Q: What does PBEsol give for Co3CuIn2 (space group P3m1)?
A: The volume is 14.2 Å³/atom.

Task: estimate the LAK result for Pt2Al3 (space group P-3m1) (+1% uniaxial deformation along [11-20]).
Answer: density of states within about 0.2 eV of the Fermi level 0.164 states/eV per atom